Formula  Space group  Case  Method  Remark  0–0 transition energy for electron capture starting from charge state +2 [eV]  Franck-Condon shift dFC for capture of an electron by a center of charge +2 [eV]  Average phonon energy for electron capture in charge state +2 [meV]  Huang–Rhys factor (lower bound) for electron capture in the +2 charge state  Classical barrier for electron capture by multiphonon emission at a center of charge +2 [eV]  FWHM at 300 K of the luminescence from electron capture by a centre of charge +2 [eV]
zinc indium gallium oxide ZnInGaO4  No. 160  vanadium replacing In  r²SCAN with HSE06 band edges  this method missed its lab check on levels  1.63  0.85  67  12.6  0.18  0.60